tetragonal Y5Ru4In [P4/mmm, tetragonal] / r²SCAN / Y 4d PDOS at EF (states/eV/Y atom): 0.40 / Ru 4d PDOS at EF (states/eV/Ru atom): 0.48 / In 5s PDOS at EF (states/eV/In atom): 0.025 / In 5p PDOS at EF (states/eV/In atom): 0.54
cubic AgPd2S4 [Fd-3m, cubic] / r²SCAN / Ag 4d PDOS at EF (states/eV/Ag atom): 0.12 / Pd 4d PDOS at EF (states/eV/Pd atom): 0.81 / S 3p PDOS at EF (states/eV/S atom): 0.62
tetragonal ScNb2Ru3 [P4/mmm, tetragonal] / r²SCAN / Sc 3d PDOS at EF (states/eV/Sc atom): 0.15 / Nb 4d PDOS at EF (states/eV/Nb atom): 0.72 / Ru 4d PDOS at EF (states/eV/Ru atom): 0.50
monoclinic Ca2Rh2Ga3 [C2/m, monoclinic] / r²SCAN / Ca 3d PDOS at EF (states/eV/Ca atom): 0.21 / Rh 4d PDOS at EF (states/eV/Rh atom): 0.32 / Ga 4s PDOS at EF (states/eV/Ga atom): 0.042 / Ga 4p PDOS at EF (states/eV/Ga atom): 0.35
rhombohedral Y2MnCo [R3m, rhombohedral] / r2SCAN+rVV10 / Y 4d PDOS at EF (states/eV/Y atom): 0.37 / Mn 3d PDOS at EF (states/eV/Mn atom): 0.52 / Co 3d PDOS at EF (states/eV/Co atom): 0.38
tetragonal IrPdZnAl [P4mm, tetragonal] / r²SCAN / Ir 5d PDOS at EF (states/eV/Ir atom): 0.19 / Pd 4d PDOS at EF (states/eV/Pd atom): 0.17 / Zn 3d PDOS at EF (states/eV/Zn atom): 0.008 / Al 3p PDOS at EF (states/eV/Al atom): 0.19
rhombohedral ZrTaMn4 [R3m, rhombohedral] / r²SCAN / Zr 4d PDOS at EF (states/eV/Zr atom): 0.61 / Ta 5d PDOS at EF (states/eV/Ta atom): 0.80 / Mn 3d PDOS at EF (states/eV/Mn atom): 0.43
hexagonal Sc6NiBi2 [P-62m, hexagonal] / r²SCAN / Sc 3d PDOS at EF (states/eV/Sc atom): 0.81 / Ni 3d PDOS at EF (states/eV/Ni atom): 0.26 / Bi 6s PDOS at EF (states/eV/Bi atom): 0.008 / Bi 6p PDOS at EF (states/eV/Bi atom): 0.054